formula  symmetry  system  functional  remark  result
CuNi<sub>3</sub>  P4/mmm, #123  Pd<sub>Cu</sub>, 1 out of 8  DFT (PBEsol)  -  lattice constant a 2.472 Å; lattice parameter c 7.016 Å; mean dopant–neighbour distance over the 12 closest atoms 2.532 Å; volume change per atom 1.181 %
AgPd<sub>2</sub>Sb  -  (110) slab, ~9 Å thick, indexed on the ordered crystal's axes, outermost Ag replaced by Li  DFT (PBEsol)  -  calculated VBM–CBM gap 0.00 eV
Rh<sub>2</sub>MnSc  Fm-3m, #225  -  DFT-LDA  -  DOS within ~0.4 eV of E<sub>F</sub> 0.515 states/eV per atom; spin polarization around the Fermi energy 38.80 %; largest single-site spin moment (m<sub>max</sub>) 3.504 μ_B
Os<sub>7</sub>Yb<sub>4</sub>Ge<sub>6</sub>  Im-3m, #229  V<sub>Ge</sub><sup>0</sup>, simulation box of 34 atoms  HISS  -  DOS within ~0.4 eV of E<sub>F</sub> 0.551 states/eV per atom
Sc2MnTeO8  Cmmm  V substituting for Te, 1 in 4  r2SCAN meta-GGA  -  substitution energy E<sub>sub</sub> -2.47 eV
YInI6  C2  -  r2SCAN meta-GGA  doubtful  average electron effective mass 0.79 mₑ
cubic SnNb<sub>3</sub>  -  As<sub>Nb</sub>, 1 out of 24  AM05  doubtful: it includes the strain energy of another functional's geometry  substitution energy E<sub>sub</sub> 0.00 eV
trigonal InNa<sub>3</sub>Cl<sub>6</sub> (0001)  -  18.5 Å thick  DFT-LDA  -  electron affinity χ 4.84 eV